DFT results

compound  space group  system  lab value  method  result
Cs₂SbH  P4/nmm, #129  -  -  r²SCAN+rVV10  E_form -0.46 eV/atom
Si₂O₃NH  I4̄2d, #122  -  -  r²SCAN+rVV10  theoretical density 1.70 g/cm³; energy relative to the most stable decomposition products 46 meV per atom; energy of cohesion 5.83 eV/atom
LaFe₃O₆  Iba2, #45  -  -  HSE06 hybrid DFT  calculated smallest direct band-gap energy E_g,dir 3.21 eV
Cr3C2  Pnma  -  density = 6.68 g/cm³ (orthorhombic, X-ray density), cohesive energy = 5.67 eV per atom (orthorhombic, atomization energy from thermochemical data at 298 K)  r2SCAN meta-GGA  theoretical density 6.71 g/cm³; energy relative to the most stable decomposition products -4 meV per atom; energy of cohesion 5.14 eV/atom; N(E_F) 0.47 per eV per atom
GdO  P4/mmm, #123  -  -  r2SCAN meta-GGA  E_form -2.86 eV/atom
Ga₃P₄  P2₁, #4  spin-unpolarized  -  r²SCAN+rVV10  cell volume per atom 19.6 Å3/atom
Cd₂BeTe₃  Cc, #9  -  -  r²SCAN+rVV10  theoretical density 5.71 g/cm³; energy relative to the most stable decomposition products 17 meV per atom; energy of cohesion 2.82 eV/atom
Bi₂MoO₅  Pca2₁, #29  -  -  r²SCAN+rVV10  theoretical density 8.11 g/cm³; energy relative to the most stable decomposition products 92 meV per atom; energy of cohesion 4.80 eV/atom; N(E_F) 0.14 per eV per atom
Ca₄HfAs₄  P2₁2₁2₁, #19  -  -  r2SCAN meta-GGA  cell volume per atom 25.7 Å3/atom
RbBaLuIrO6  F-43m  -  -  r2SCAN meta-GGA  net magnetization 0.00 μB per atom
Ti₃Nb₂Fe₃Ru₂Sb₅  Imm2, #44  (031) slab  -  GGA-PBEsol  surface energy 1.86 J m⁻²
SrZrO₃  R3̄, #148  -  -  HSE06 hybrid DFT  calculated bandgap energy 6.33 eV
Sr4Y4Mn2Fe3Zr3O24  Cc  -  -  r2SCAN meta-GGA  energy by which the lowest altermagnetic ordering is favored over its best non-AM competitor 6.0 meV per magnetic atom; average altermagnetic spin splitting 0.255 eV; maximal altermagnetic spin-splitting energy 0.66 eV
ScAl3O6  Pca21  -  -  r2SCAN meta-GGA  E_form -3.40 eV/atom
Ca₂RuO₅  P2₁/c, #14  -  -  r²SCAN+rVV10  theoretical density 3.84 g/cm³; energy relative to the most stable decomposition products 22 meV per atom; energy of cohesion 5.41 eV/atom
Bi₄As₂Te₃  P3̄m1, #164  (0001) slab  -  r²SCAN+D4  surface energy 0.18 J m⁻²